First-principles data

amorphous Ga-Zn oxide (Ga:Zn = 1:5), O atom (neighbours Ga at 1.77 Å (which has 3 O), Zn at 1.96 Å (4 O), Zn at 2.02 Å (4 O); 1.86 Å from the defect) at an O vacancy (charge +2; the missing O was bonded to 1 Ga and 2 Zn; nearest metals Zn at 2.0 Å, Ga at 2.0 Å, Zn at 2.5 Å, Zn at 3.2 Å and Ga at 3.2 Å) / LAK ΔSCF on r2SCAN geometries (remark: not checked against measurements; a learned potential made the glass; without the cell's charged background, about 0.2 eV higher per unit of positive charge) / core-level O 1s binding-energy shift (relative to its element's mean in the defect-free film): 0.72 eV
fcc Ir(111)/TaN(111)/fcc Ir(111) junction with 11 atomic layers of Ta-terminated rock-salt TaN, stacking sequence from the bottom, 4:3:4 surface-cell match, coherency strain at most 0.7%, relative azimuthal rotation of close-packed rows between neighbours 30° then 30°, twin relationship between the leads / LAK + Landauer transport (remark: the same calculation in r2SCAN missed its lab check on sharp joins of pure metals; an idealized interface) / specific resistance: 1.83 fΩ m² / mean electron reflection probability: 77.2 % / Landauer conductance per area: 0.4226 ×10¹⁵ S/m²